{"formula": "α-cristobalite SiO2(101) slab bearing 4.9 single silanols (≡Si-OH) per square nanometer of surface", "case": "band of the antisymmetric N-H stretch of weakly hydrogen-bonded NH2 bonded to N (one mode per cell) at the reacting site after the step O-MoCl4* + N2H4 → O-MoCl3(NHNH2)* + HCl (earlier: MoCl5 binds at O-H and loses Cl as HCl), lateral cell size 1.6 nm²", "xc": "DFT-PBEsol", "remark": "not checked against measurements; the product may have lower forms", "infrared intensity (per cell, field normal to the surface) [km/mol]": 1.3}
{"formula": "bare Ru(0001)", "case": "band of the rock of CH3 bonded to N (mixed with the antisymmetric N-C stretch of CH3 bonded to N; the 3rd highest in wavenumber of 3 such; 2 modes per cell) at the reacting site after the step SiMe3* → SiMe2* + Me* (earlier: SiMe3(NMe2) dissociates at its bond to NMe2), 1.0 nm² cell", "xc": "rev-vdW-DF2", "remark": "not checked against measurements; the product may have lower forms", "infrared intensity (per cell, field normal to the surface) [km/mol]": 0.0}
{"formula": "OH-terminated α-Al2O3(0001) with 15.3 bridging OH nm⁻²", "case": "band of the umbrella of CH3 bonded to Al (the higher in wavenumber of 2 such; 4 modes per cell) at the reacting site after the step O-SiMe3* + Al2Me6 → O-Al2Me5* + SiMe4 (earlier: SiMe3(NMe2) binds at O-H and loses NMe2 as HNMe2), lateral cell size 1.4 nm²", "xc": "r2SCAN+rVV10", "remark": "not checked against measurements; the product may have lower forms", "infrared intensity (per cell, field normal to the surface) [km/mol]": 50}
{"formula": "bare W(110)", "case": "band of the C-H stretch of CH3 bonded to Si and W (the lower in wavenumber of 2 such; 2 modes per cell) at the reacting site after the step SiMe3(NMe2) → SiMe3* + NMe2*, 1.1 nm² cell", "xc": "DFT-PBEsol", "remark": "not checked against measurements; the product may have lower forms", "infrared intensity (per cell, field normal to the surface) [km/mol]": 1.3}